DFT results

- a-InGaZnO$_{4}$ (6.9 OH/nm²), band of the antisymmetric deformation of CH3 bonded to Sn (4 modes per cell) at the reacting site after the step O-SnMe3* + H2O → O-SnMe2(OH)* + CH4 (earlier: SnMe4 binds at O-H and loses Me as CH4), in-plane cell area of 1.2 nm²: DFT-PBEsol (remark: not checked against measurements; one small patch, and a learned potential made the glass; another conformer than in r2SCAN+rVV10; the product may have lower forms; rough, from few k-points) in-plane infrared intensity I$_{x}$ + I$_{y}$ per cell 7.9 km/mol